* Cu6InAuS4 (R-3), (10-10)-plane biaxial strain: -0.5%: DFT-PBEsol (remark: doubtful: the cells may differ in a second way, such as a distortion that only some of them made, so their differences needn't come from the stated change) density 7.122 g/cm³, mean distance to the nearest neighbour 2.406 Å, shortest distance from Cu to its first shell of neighbours 2.347 Å, longest distance from Cu to its first shell of neighbours 2.617 Å, strain normal to the (10-10) plane 0.662 %
* Ti5CN4 (C2/m): WC density of states within about 0.2 eV of the Fermi level 0.357 states/eV per atom
* Y6InAlN8 (C2/m): PET-MAD-S 1.6+D3(BJ) (machine-learned potential) shear modulus (Hill average) 99.84 GPa, Young's modulus (Hill average) 248.9 GPa
* Ag3Zn3Sn2 (Pmm2): PET-MAD-S 1.6 (machine-learned potential) (remark: doubtful: it relaxed to a cell whose proportions differ from the given one's by over 8%) lowest optical phonon at the zone centre (negative if imaginary) 25.51 cm⁻¹
* Sr2ZrTiO6 (I4/m), (001)-plane biaxial strain: -0.75%: DFT-PBE strain normal to the (001) plane 0.495 %
* B2 YZn (Pm-3m): DFT-PBEsol density 5.889 g/cm³, mean distance to the nearest neighbour 3.046 Å, lattice constant a 3.517 Å, mean distance from the Zn site to its 8 nearest neighbours 3.046 Å; vs experiment: a = 3.558 Å (β' (ordered beta-brass type), single crystal, 4.2 K, X-ray diffraction)
* NaBiF4 (R-3m): DFT-PBE energy of formation -2.50 eV/atom
* NbMoSe4 (Cm): GFN1-xTB (tight binding) volume 18.3 Å³/atom
* Si5C (I-4m2), ε_[001] = -2%, uniaxial: DFT (LDA) density of states within about 0.2 eV of the Fermi level 0.050 states/eV per atom
* chalcopyrite silver indium diselenide: DFT-PBE (remark: doubtful: it includes the strain energy of another functional's geometry) energy of formation -0.41 eV/atom; vs experiment: formation enthalpy = -241.8 kJ/mol
* Co3Ni2Si10 (C2/m): DFT-PBEsol density of states within about 0.4 eV of the Fermi level 0.222 states/eV per atom
* Li2TaNbO6 (R3), ε_[0001] = -3%, uniaxial: optB88-vdW (remark: doubtful) mean electron mass 1.55 m_e